Simulation summary

Ge2As2Te5 [P-3m1]
functional: r2SCAN+rVV10
Ge 4s electron count per atom (filled states): 1.8
centroid of the occupied Ge 4s PDOS (E_VBM = 0): -7.49 eV
Ge 4p electron count per atom (filled states): 2.2
centroid of the occupied Ge 4p PDOS (E_VBM = 0): -4.05 eV
As 4s electron count per atom (filled states): 1.9
centroid of the occupied As 4s PDOS (E_VBM = 0): -10.95 eV

LiGaUCl6 [P-31c]
functional: r2SCAN+U
effective valence band density of states (300 K): 3e+19 per cm³
ΔE to next VB (same spin): 0.00 eV
absolute energy difference between the majority- and minority-spin VBMs: 0.40 eV

C16H12Cl2O4 [P-1]
functional: r2SCAN+rVV10
mean atoms-in-molecules (AIM) charge on C: 0.26 e
mean atoms-in-molecules (AIM) charge on H: 0.09 e
mean atoms-in-molecules (AIM) charge on O: -1.19 e
mean atoms-in-molecules (AIM) charge on Cl: -0.23 e

Pr2Ta3O8Se2 [Pnnm]
functional: r2SCAN shifted to the HSE06 gap
refractive index n (λ → ∞): 2.41
electronic dielectric constant: 5.79
n at 589 nm: 2.56
birefringence in the long-wavelength limit: 0.215
Δn at 589 nm: 0.386
absorption threshold for vertical transitions at α = 1 μm⁻¹: 2.36 eV

Zn2GaV3O8 [R-3]
functional: r2SCAN+U shifted to the HSE06 gap
absorption threshold for vertical transitions at α = 1 μm⁻¹: 3.11 eV
calculated offset of the absorption onset above the band gap: 0.02 eV
absorption threshold for vertical transitions at α = 10 μm⁻¹: 3.11 eV
α_dir(589 nm): 0.00 per μm
ideal solar cell efficiency for a 0.5 μm thick absorber with direct absorption only: 3.3 %

KV2Br6 [C2/m]
functional: r2SCAN+U+rVV10
Fermi-level density of states: 0.41 per eV per atom

BaMgInGa2 [I-4m2]
functional: DFT (r2SCAN)
partial DOS of Ba 5d states at E_F per eV and Ba atom: 0.47
partial DOS of In 5s states at E_F per eV and In atom: 0.039
partial DOS of In 5p states at E_F per eV and In atom: 0.19
partial DOS of Ga 4s states at E_F per eV and Ga atom: 0.025
partial DOS of Ga 4p states at E_F per eV and Ga atom: 0.39

TlPuGeS4 [P-1]
functional: r2SCAN+rVV10
Tl 6s electron count per atom (filled states): 1.9
centroid of the occupied Tl 6s PDOS (E_VBM = 0): -4.62 eV
Tl 6p electron count per atom (filled states): 0.8
Pu 6d electron count per atom (filled states): 1.9
Pu 5f electron count per atom (filled states): 5.3
centroid of the occupied Pu 5f PDOS (E_VBM = 0): -0.67 eV